Calculated properties

Crystal, Case, Functional, Remark, Harmonic wavenumber [1/cm]
amorphous InGaZnO4 with 6.9 OH per nm², "band of the O-H stretch of OH bonded to two Zn (the higher in wavenumber of 2 such; one mode per cell), 1.2 nm² cell", PBEsol, "such values missed their lab check in r2SCAN+rVV10; one small patch, and a learned potential made the glass", 3713